We ran HSE06 on r2SCAN+rVV10 geometries on polar orthorhombic (Pca21) ZrO2 (clamped to the polar phase's (111) plane at -3% biaxial strain, in its own lowest orientation) (remark: not checked against measurements) and found that its energy relative to the polar o-phase (Pca2_1) film is -0.7 meV per formula unit. We ran DFT (LDA) on antipolar Pbca-Hf0.5Zr0.5O2 with 3.12% of the host cations replaced by magnesium and 1.56% of the oxygen sites left vacant to compensate (clamped to the polar phase's (001) plane at -2% biaxial strain, in its own lowest orientation, one quasi-random Zr16Hf15MgO63 cell) (remark: not checked against measurements) and found that its energy relative to the polar o-phase (Pca2_1) film is -44.5 meV per formula unit. When polar orthorhombic (Pca21) Hf0.5Zr0.5O2 (clamped to the polar phase's (111) plane at -2% biaxial strain, in its own lowest orientation, one quasi-random Hf16Zr16O64 cell) is calculated with r2SCAN+rVV10 (remark: not checked against measurements), the energy relative to the polar o-phase (Pca2_1) film is -0.3 meV per formula unit. When polar o-ZrO2 with 3.12% of the cations replaced by Ca and 1.56% of the O sites left vacant as compensation (clamped to the polar phase's (111) plane at +3% biaxial strain, in its own lowest orientation, one quasi-random Zr31CaO63 cell) is calculated with HSE06 on r2SCAN+rVV10 geometries (remark: not checked against measurements), the energy relative to the polar o-phase (Pca2_1) film is 0.0 meV per formula unit. We ran HSE06 on r2SCAN+rVV10 geometries on polar orthorhombic (Pca21) HfO2 (clamped to the polar phase's (111) plane at 0% biaxial strain, in its own lowest orientation) (remark: not checked against measurements) and found that its energy relative to the polar o-phase (Pca2_1) film is 0.0 meV per formula unit. When non-polar orthorhombic HfO2 (space group Pbcn) doped with 3.12 cat.% Mg and charge-balanced by oxygen vacancies on 1.56% of oxygen sites (clamped to the polar phase's (001) plane at -3% biaxial strain, in its own lowest orientation, one quasi-random Hf31MgO63 cell) is calculated with r2SCAN+rVV10 (remark: not checked against measurements), the energy relative to the polar o-phase (Pca2_1) film is 14.5 meV per formula unit. When Ti-doped tetragonal ZrO2 (P42/nmc) with 6.25% of the cation sites substituted (clamped to the polar phase's (111) plane at -2% biaxial strain, in its own lowest orientation, one quasi-random Zr30Ti2O64 cell) is calculated with DFT (PBEsol) (remark: the same calculation in r2SCAN+rVV10 missed its lab check), the energy relative to the polar o-phase (Pca2_1) film is -4.9 meV per formula unit. We ran HSE06 on r2SCAN+rVV10 geometries on Hf0.5Zr0.5O2 (Pca2₁) doped with Ge at 6.25% of the cation sublattice (clamped to the polar phase's (001) plane at +1% biaxial strain, in its own lowest orientation, one quasi-random Hf15Zr15Ge2O64 cell) (remark: not checked against measurements) and found that its energy relative to the polar o-phase (Pca2_1) film is -4.0 meV per formula unit. When Y-doped monoclinic ZrO2 (P21/c) with Y on 6.25% of cation sites and charge-compensating vacancies on 1.56% of O sites (clamped to the polar phase's (111) plane at +2% biaxial strain, in its own lowest orientation, one quasi-random Zr30Y2O63 cell) is calculated with DFT (PBEsol) (remark: not checked against measurements), the energy relative to the polar o-phase (Pca2_1) film is -7.6 meV per formula unit. We ran HSE06 on r2SCAN+rVV10 geometries on antipolar Pbca-HfO2 with 3.12% of the host cations replaced by barium and 1.56% of the oxygen sites left vacant to compensate (clamped to the polar phase's (001) plane at +1% biaxial strain, in its own lowest orientation, one quasi-random Hf31BaO63 cell) (remark: not checked against measurements) and found that its energy relative to the polar o-phase (Pca2_1) film is -15.1 meV per formula unit. When polar o-Hf0.5Zr0.5O2 with 6.25% of the cations replaced by Gd and 1.56% of the O sites left vacant as compensation (clamped to the polar phase's (111) plane at +2% biaxial strain, in its own lowest orientation, one quasi-random Hf15Zr15Gd2O63 cell) is calculated with r2SCAN+rVV10 (remark: not checked against measurements), the energy relative to the polar o-phase (Pca2_1) film is 0.0 meV per formula unit. When antipolar Pbca-HfO2 with 3.12% of the host cations replaced by strontium and 1.56% of the oxygen sites left vacant to compensate (clamped to the polar phase's (111) plane at -2% biaxial strain, in its own lowest orientation, one quasi-random Hf31SrO63 cell) is calculated with DFT (PBEsol) (remark: not checked against measurements), the energy relative to the polar o-phase (Pca2_1) film is -24.1 meV per formula unit. We ran r2SCAN+rVV10 on non-polar orthorhombic HfO2 (space group Pbcn) doped with 6.25 cat.% Al and charge-balanced by oxygen vacancies on 1.56% of oxygen sites (clamped to the polar phase's (001) plane at 0% biaxial strain, in its own lowest orientation, one quasi-random Hf30Al2O63 cell) (remark: not checked against measurements) and found that its energy relative to the polar o-phase (Pca2_1) film is 72.1 meV per formula unit. When Al-doped monoclinic Hf0.5Zr0.5O2 (P21/c) with Al on 6.25% of cation sites and charge-compensating vacancies on 1.56% of O sites (clamped to the polar phase's (001) plane at 0% biaxial strain, in its own lowest orientation, one quasi-random Hf15Zr15Al2O63 cell) is calculated with r2SCAN+rVV10 (remark: not checked against measurements), the energy relative to the polar o-phase (Pca2_1) film is -23.6 meV per formula unit. We ran DFT (LDA) on Ti-doped tetragonal HfO2 (P42/nmc) with 6.25% of the cation sites substituted (clamped to the polar phase's (001) plane at -3% biaxial strain, in its own lowest orientation, one quasi-random Hf30Ti2O64 cell) (remark: the same calculation in r2SCAN+rVV10 missed its lab check; the tetragonal cell is distorted, and is tetragonal only on average) and found that its energy relative to the polar o-phase (Pca2_1) film is 25.9 meV per formula unit. We ran DFT (LDA) on antipolar Pbca-ZrO2 with 3.12% of the host cations replaced by barium and 1.56% of the oxygen sites left vacant to compensate (clamped to the polar phase's (001) plane at +3% biaxial strain, in its own lowest orientation, one quasi-random Zr31BaO63 cell) (remark: not checked against measurements) and found that its energy relative to the polar o-phase (Pca2_1) film is -36.8 meV per formula unit.